Computed values

delafossite copper aluminum dioxide (R-3m), Ir on the Al site (Ir_{Al}), 1 in every 7 substituted by optB88-vdW -> calculated largest spacing between adjacent energy levels near the Fermi level 1.616 eV, calculated energy separation between the highest filled and lowest empty states 1.616 eV
MgZn2CrN4 (Pmn21) by DFT (PBEsol) -> calculated largest spacing between adjacent energy levels near the Fermi level 1.167 eV, calculated energy separation between the highest filled and lowest empty states 1.167 eV
chalcopyrite CuGaS2 (I-42d) by PBEsol+U -> calculated largest spacing between adjacent energy levels near the Fermi level 1.245 eV, calculated energy separation between the highest filled and lowest empty states 1.245 eV [expt.: band gap = 2.38 eV (chalcopyrite, 298 K)]
6H-zinc monosulfide, neutral Zn vacancy defect (Vac_{Zn}) (site 2 of 3), calculated in a cell of 36 atoms by HSE06 hybrid DFT (remark: doubtful: the moment doesn't fit the electron count, so bands are partly filled on this k-mesh) -> calculated largest spacing between adjacent energy levels near the Fermi level 2.843 eV, calculated energy separation between the highest filled and lowest empty states 0.000 eV, total magnetization of the cell 0.998 Bohr magnetons, maximum spin magnetic moment on a single atom 0.317 Bohr magnetons [expt.: undoped ZnS (6H, P63mc): band gap = 3.84 eV]